Calculated properties

ωB97X-D3(BJ) run on gas-phase abstraction pathway from Ga(C2H5)3 + CF3 to Ga(CH3CH)(C2H5)2 + CHF3 finished: r(C–H) of the reacting bond in the first reactant = 1.11 angstrom, MBO of the reacting C–H bond in reactant 1 = 0.92, first reactant's Hirshfeld charge on gallium = 0.50 e, first-reactant Hirshfeld net charge on the reacting C = -0.23 e
ωB97X-D3(BJ) run on the reactant complex of the gas-phase abstraction Rh(Me-amd)(CO)2 + NH2 → Rh(CH3NC(CH3)NCH2)(CO)2 + NH3, doublet; Me-amd: N,N'-dimethylacetamidinate finished: r_C–H (bond cleaved in the reaction) = 1.10 angstrom, C-H MBO (bond broken on reaction) = 0.94, N–H separation for the bond created by the reaction = 2.85 angstrom, MBO(N–H) for the bond formed during the reaction = 0.00